{"formula": "BaSrYNbO6", "sg": "P-1, triclinic", "xc": "DFT (r2SCAN)", "calculated density [g/cm³]": 5.71}